- Ga2C in I-4m2, no. 119: r2SCAN meta-GGA density ρ 4.86 g/cc, formation energy ΔE_cp relative to the most competing phases 508 meV atom⁻¹, cohesive energy of the solid 3.92 eV per atom, D(E_F) 0.17 per eV per atom
- HfTaMoSe6 in P-1, no. 2: r2SCAN+rVV10 density ρ 7.44 g/cc, formation energy ΔE_cp relative to the most competing phases 60 meV atom⁻¹, cohesive energy of the solid 5.16 eV per atom, D(E_F) 0.15 per eV per atom
- Ca4HfAs4 in Pnma, no. 62: r2SCAN meta-GGA density ρ 4.39 g/cc, cohesive energy of the solid 4.16 eV per atom, D(E_F) 0.192 per eV per atom
- BaLaYMnO6 in P21, no. 4: r2SCAN+U density ρ 6.35 g/cc
- NbFe12Co3Be32 in I-4m2, no. 119: r2SCAN meta-GGA density ρ 4.81 g/cc, formation energy ΔE_cp relative to the most competing phases 18 meV atom⁻¹, cohesive energy of the solid 4.34 eV per atom, D(E_F) 0.27 per eV per atom
- V2SiSe5 in P21/m, no. 11: r2SCAN+rVV10 density ρ 4.99 g/cc, formation energy ΔE_cp relative to the most competing phases 9 meV atom⁻¹, cohesive energy of the solid 4.34 eV per atom
- MgPNS2 in I41/a: r2SCAN+rVV10 density ρ 2.33 g/cc, formation energy ΔE_cp relative to the most competing phases 71 meV atom⁻¹, cohesive energy of the solid 4.17 eV per atom
- ZnWO3 in Fddd, no. 70: r2SCAN+U density ρ 8.43 g/cc